[PET-OMAD-S (machine-learned potential)] C2HfNb in P4/mmm, #123, zirconium dopant on a hafnium site (Zr_Hf), 1 in 8: energy of substitution = 0.16 eV
[PBE+D3] MgZn5O6 in P3m1, N substituting for O (site 3 of 6), 5.56% N: total spin magnetic moment of the cell = 1 μ_B, maximum atom-resolved spin moment = 0.671 μ_B